DFT results

Calculations on FeSc₆Sb₂ (P6̄2m) with DFT-PBEsol yield a density of states within about 0.4 eV of the Fermi energy of 0.978 states/eV per atom.

Calculations on the (10-10) surface of InGa5As6 (P31m) (12.1 Å film) with DFT-PBEsol yield an electron affinity of 3.96 eV.